1. titanium carbide (TiC) (Fm-3m), added Re atom, having taken the site of one Ti, which it pushed off: r2SCAN q_Bader(Re) 1.13 e, Re magnetic moment 0 μ_B, relaxation volume ΔV_rel 24.3 Å^3, minimum Re-C distance 1.94 Å, minimum Re-Ti distance 2.35 Å
2. TiAlN2 (I4_1/amd), Re interstitial, an ordered alloy: r2SCAN q_Bader(Re) -0.43 e, Re magnetic moment 0 μ_B, relaxation volume ΔV_rel 28.5 Å^3, minimum Re-N distance 1.91 Å, minimum Re-Al distance 2.17 Å, minimum Re-Ti distance 2.34 Å
3. single Re atom on freestanding 1H-WSe2 monolayer with two adjacent Se vacancies in the top Se layer, where it lands from above: r2SCAN+rVV10 QTAIM charge of Re -0.03 e, Hirshfeld spin population of Re, N↑ − N↓ 2.17 μ_B, total magnetic moment 3 μ_B, shortest Re-W distance 2.50 Å, shortest Re-Se distance 2.89 Å